DFT results

compound & space group & case & functional & result \\
\hline
orthorhombic Sc₇Ni₂S₂ & Imm2, orthorhombic & - & DFT-r2SCAN & G 46 GPa; Young's modulus 117 GPa \\
monoclinic BaSrLuBiO₆ & Pc, monoclinic & - & DFT-HSE06 & calculated direct gap Eg^dir 3.64 eV \\
monoclinic LaY₃Sc₄O₁₂ & Pm, monoclinic & - & DFT-HSE06 & heat of formation -3.7 eV atom⁻¹ \\
tetragonal Fe₃Ni₁₂Zn & P4/mmm, tetragonal & - & DFT-r2SCAN & B0 206 GPa \\
Mg6TiO8 & Fm-3m & temperature: 600, mass of: Mg, mass: 87.6 & Boltzmann equation in the hybrid HSE06, with Mg's mass set to 87.6 & ⟨κl⟩ (600 K, BTE, HSE06, one element assigned a different mass) 3.97 W m⁻¹ K⁻¹; lattice thermal conductivity along the most conductive direction at 600 K from the Boltzmann transport equation (HSE06, atomic mass of one element changed) 3.97 W m⁻¹ K⁻¹; lowest directional κL at 600 K from the HSE06 phonon Boltzmann transport equation with one element's mass modified 3.97 W m⁻¹ K⁻¹; lattice thermal conductivity anisotropy ratio κ_max/κ_min at 600 K (BTE, HSE06, one element's mass changed) 1.00; average isotopically pure lattice thermal conductivity at 600 K (BTE, HSE06, atomic mass of one element changed) 4.03 W m⁻¹ K⁻¹; phonon ⟨Γ/ω⟩ at 600 K (HSE06, BTE, modified mass for one element) 5.68 % \\
Mg2In7 & C2/m & (11-2) surface & DFT-r2SCAN & E_surf 0.4 J/m^2 \\
tetragonal Ag₆ZnIn₂ & P4₂/mnm, tetragonal & - & DFT-r2SCAN & crystallographic density Dx 9.68 g/cm^3; energy above the convex hull of competing phases 24 meV per atom; cohesive energy (E_coh) 2.63 eV atom⁻¹; density of states at the Fermi level 0.27 per eV per atom \\
θ-aluminium oxide & C2/m, monoclinic & - & DFT-r2SCAN & magnetization M 0.0 μB per atom \\